Compound, Space group, Method, Remark, Result
Tl₂MnO₃ (thallium manganese oxide), P1, r²SCAN+U, -, V/N 18.6 Å³ per atom
Zn₄CoO₅ (zinc cobalt oxide), P3m1, r²SCAN+U, -, V/N 11.8 Å³ per atom
A-site-ordered perovskite TmCu₃Fe₄O₁₂, Im3̄, r²SCAN+U, 4f moments left out, net magnetization 0.00 μB per atom
AuNbS₂ (gold niobium sulfide), P6̄m2, DFT (r2SCAN), -, shear elastic modulus 49 GPa; Young's modulus 128 GPa